crystal & symmetry & system & theory & remark & result \\
\hline
triply O-backbonded Ge dangling bond near the interface of nitrogen-incorporated GeO$_2$ on Ge(001) & - & 5.1 Å into the amorphous GeO2 from interface 1, total charge 0, reaction: Ge• + HCl → Ge-Cl + H & LC-ωPBE & one path at one site in one model; the released atom ends up bonded, not free; not checked against measurements & forward activation energy 1.01 eV; reverse activation energy 1.43 eV; reaction energy ΔE$_r$ (E$_{FS}$ − E$_{IS}$) -0.42 eV \\
monoclinic HfO$_2$($\bar{1}$11) fluorinated to 18.3 F atoms/nm² & - & O atom (bonded to Mo) of intact adsorbed MoOCl4, adsorbed at an areal density of 0.76/nm² & HSE06 ΔSCF on r2SCAN+rVV10 geometries & its lab check passed, but had no case like this; the surface is metastable, as it has a lower form & E$_B$(O 1s) (adsorbate-free surface E$_{vac}$ = 0, calibrated to one experimental line) 538.16 eV; oxygen 1s core-electron binding energy shift (ΔCEBE) from the same level in the substrate 0.21 eV \\
Sb_2 on clean InP(110) & - & most stable 3D or vertical isomer & r2SCAN+rVV10 & - & shortest Sb-Sb bond length in the cluster 2.75 angstrom; shortest bond length to surface P 2.60 angstrom; Q$_{Bader}$ of the cluster -0.01 e; net Hirshfeld spin moment of the cluster 1.7 μB; adhesion energy relative to the free cluster frozen in its supported geometry (positive = bound) 1.32 eV \\
near-interfacial V_O center in the SiO$_2$ (amorphous)/β-Ga$_2$O$_3$(010) stack & - & site with 3 Ga nearest neighbours, 0.9 Å into β-Ga$_2$O$_3$ from interface 1 & DFT (r2SCAN) & one site in one model; the same calculation in HSE06 missed its lab check & effective electron correlation energy, U_eff, of the defect in charge state +1 -0.32 eV \\
clean W(110) surface & - & C atom (bonded to 3 H and N; C-N 1.46 Å; one of 4 alike) of intact adsorbed Sn(NMe2)4, adsorbed at an areal density of 0.88/nm² & r2SCAN+rVV10 & at best metastable, as a reacted form is lower & C-H bond distance 1.10 angstrom; z − z(top heavy atom of the adsorbate-free surface) 2.9 angstrom \\
reaction Sc(acac)3* → Sc(acac)2* + acac* on Al/Sc-terminated Al3Sc(111) precovered with 15.3 Al per nm² & - & 2.03 nm² cell, acac: acetylacetonate & rev-vdW-DF2 & this method missed its lab check on clean surfaces' barriers; the barrier may be far too high, as the path may not begin at the reactant's lowest pose; the surface itself rearranges; DFT didn't follow the whole path & TS energy vs. gas-phase reactant -1.45 eV \\
Cu_Si at the CoSi$_2$(111)/3C-SiC(111) coincidence interface with Si termination on both sides & - & A = 1.10 nm² per solute, coincidence lattice of 9:13 surface meshes, azimuthal rotation 13.9°, SiC strained by 1.5% and 1.5% & DFT (r2SCAN) & not checked against measurements; an idealized interface, with no sites tried inside the SiC & lowest segregation energy, referenced to a substitutional site in bulk CoSi$_2$ (negative values favour segregation) -0.41 eV \\
amorphous In-Zn mixed oxide with a molar In-to-Zn ratio of 5:1 & - & O atom (bonded to 4 In at 2.15 to 2.25 Å), defect-free, melt-quenched sample 6 & DFT (r2SCAN) & such values missed their lab check; a learned potential made the glass & NQCC C_Q for ¹⁷O -1.65 MHz; EFG tensor asymmetry 0.83 \\
gas-phase addition Mo((CH3)3CN)2(N(CH3)2)2 + SiH4 → MoH(SiH3NC(CH3)3)((CH3)3CN)(N(CH3)2)2 & - & - & ωB97M-V//ωB97X-D3(BJ) & not checked against measurements; part of the path wasn't followed, so the barrier may be higher & singlet TS enthalpy relative to isolated reactants (T = 298 K) 71.6 kJ/mol \\
Al vacancy in the interfacial region of pseudomorphic Al$_{0.25}$Ga$_{0.75}$N on GaN(0001) & - & 3.5 Å into Al$_{0.25}$Ga$_{0.75}$N from interface 2, the N-polarity (000$\bar{1}$) surface of GaN adjoining Al$_{0.25}$Ga$_{0.75}$N, 4 N first neighbours & DFT (r2SCAN) & one site in one model; a metastable level in HSE06; the defect moves or rebonds away from this site; the same calculation in HSE06 missed its lab check & defect transition level (+3/+2) above E$_V$ of GaN 0.31 eV \\
O vacancy with 2 N in place of 2 O beside it near the interface of amorphous Al2O3 on monolayer MoS2 & - & 1.5 Å from interface 1 on the amorphous Al$_2$O$_3$ side & HISS & one site in one model; a metastable level in HSE06; includes a wider rearrangement of the stack; the same calculation in HSE06 missed its lab check & trap energy above the valence band of 1L MoS$_2$, +2/+1 transition 0.47 eV \\
alpha-Al2O3 & R-3c & Hf on Al's site next to a vacancy of O, charge -2, spin 1/2, about C1 symmetry, nucleus: Al with 3 O at 1.78 to 1.88 Å, 2.57 Å from the atom with the most spin & r2SCAN on HSE06 geometries & the isotropic part lacks core polarization & isotropic component of the aluminum-27 hyperfine interaction 101 MHz; ²⁷Al dipolar hyperfine coupling b (A$_∥$ = a$_{iso}$ + 2b) 5.76 MHz \\